First-principles data

formula & symmetry & system & functional & remark & energy relative to the P4/mmm order with 11% unlike pairs [meV/atom] \\
\hline
CoNiGa$_{2}$ & No. 123 & P4/mmm configuration, 33% heteroatomic pairs & HSE & doubtful: it includes the strain energy of another functional's geometry & 55.95 \\